DFT results

| Crystal | System | Functional | Remark | C_Q(¹⁷O) [MHz] |
|---|---|---|---|---|
| InGaZnO4 in a low-density amorphous state at 5.53 g/cm³ | O atom (bonded to 1 In, 1 Ga and 1 Zn; 3.03 Å from the defect) at interstitial H (charge -1; as a hydroxyl; nearest metals Ga at 2.4 Å, In at 2.6 Å, In at 2.8 Å, Ga at 2.8 Å and In at 2.8 Å) | LAK on r2SCAN geometries | such values missed their lab check; a learned potential made the glass; the structure isn't a minimum in HSE06; metals trap two of the electrons, and in HSE06 such forms are almost never as stable as charge +1; includes a lasting rearrangement of the glass | 5.12 |